{"compound": "a-SiO2 with an OH site density of 4.1 sites/nm²", "system": "tetraisopropoxohafnium adsorbed on a full inhibitor layer of (dimethylamino)trimethylsilane (bound by SiMe3(NMe2) + H* → SiC3H9* + C2H7N; 2.8 per nm²), less one molecule per cell,, 1.45 nm² cell", "method": "transition-state theory on HSE06-D3(BJ)//r2SCAN+rVV10", "remark": "not checked against measurements; crowded by its periodic images; one patch of a glass that a learned potential made; the slab has a lower form; with estimated vibrations", "Arrhenius activation energy of molecular desorption (250 °C) [eV]": 0.84, "log10 of the rate constant of molecular desorption in s⁻¹ (150 °C)": 9.8, "log10 of the rate constant of molecular desorption in s⁻¹ (250 °C)": 11.7, "log10 of the rate constant of molecular desorption in s⁻¹ (350 °C)": 13.0}